Calculated properties

formula & space group & method & computed bandgap [eV] \\
\hline
Ba$_2$Al$_3$FeO$_8$ & P3, no. 143 & r²SCAN & 2.82 \\
MgCoC$_4$N$_4$Se$_4$ & I-4, no. 82 & HISS & 4.20 \\